According to r2SCAN + spin-orbit coupling, K2NaH2IO6·4H2O (P-1) has a valence spin splitting of 0.00 meV, a valence spin splitting coefficient α of 0.00 eV Å, a conduction spin splitting of 0.00 meV and a conduction spin splitting coefficient α of 0.00 eV Å.